## SiC in P63mc, Ga on Si's site at the C core of the basal 90° Shockley partial, 4H polytype, Burgers vector 1/3⟨1-100⟩, line along ⟨11-20⟩, glide plane (0001), core structure: glide set, with the single-period reconstruction, one defect per 12.3 Å of line
DFT (r2SCAN) results
remark: this method missed its lab check in Si
Eb to the dislocation (Eb > 0 attractive), EF − E_VBM = 0.51 eV: 0.49 eV
Eb to the dislocation (Eb > 0 attractive), EF − E_VBM = 2.07 eV: 0.49 eV

## Si in Fd-3m, no. 227, interstitial K at the full screw dislocation core, Burgers vector 1/2⟨110⟩, line along ⟨110⟩, core structure: glide set, reconstructed with a double period, one defect per 15.4 Å of line
HSE06 on r²SCAN geometries results
remark: the same calculation in r2SCAN missed its lab check; the core shifts or is rebuilt, so it depends on the defects' spacing
Eb to the dislocation (Eb > 0 attractive), EF − E_VBM = 0.22 eV: 5.01 eV
Eb to the dislocation (Eb > 0 attractive), EF − E_VBM = 0.95 eV: 4.86 eV

## GaAs in F-43m, no. 216, substitutional Ti on the Ga site at the Ga core of a Lomer dislocation, Burgers vector 1/2⟨110⟩, line along ⟨110⟩, glide plane (001), core structure: 5/7 ring, one defect per 16.0 Å of line
DFT (r2SCAN) results
remark: this method missed its lab check in Si; may be much too strong, as the cell's other dislocations add to the shear; the clean dislocation would itself be charged; the crystal between the cell's cores is strongly sheared
segregation energy to the dislocation for charge state 0, sign chosen so that positive means attraction: 0.51 eV